Computed values

According to transition-state theory on rev-vdW-DF2//r2SCAN+rVV10 (no better than guessing on published processes), the initial uptake of Mo(CO)6 with no inhibitor on TiN(111), with a full layer of F in the places of the next N versus amorphous SiO2 with 4.1 OH per nm² (partial pressure of the precursor: 10 Pa) (remark: this method missed its lab check on sticking probabilities; first steps on ideal surfaces, not a film's selectivity; one patch of a glass that a learned potential made; the slab has a lower form; this approach missed its lab check on selectivity; uptake on F-covered TiN may be too low) has a log10 of the uptake rate on F-covered TiN over that on SiO2 (150 °C) of -7.7, a log10 of the uptake rate on F-covered TiN over that on SiO2 (250 °C) of -5.9 and a log10 of the uptake rate on F-covered TiN over that on SiO2 (350 °C) of -4.7.